Simulation summary

monoclinic Nb₃TaP₄ (space group #5) by r2SCAN+rVV10 (remark: doubtful: it includes the strain energy of another functional's geometry) => ΔE_mix vs. I41md NbP and I41md TaP -1.665 meV/atom
monoclinic NbTaP₂ (space group #7) by PW91 (remark: doubtful: it includes the strain energy of another functional's geometry) => ΔE_mix vs. I41md NbP and I41md TaP -1.832 meV/atom
monoclinic NbTa₃P₄ (space group #5) by GGA-PBEsol => ΔE_mix vs. I41md NbP and I41md TaP -1.293 meV/atom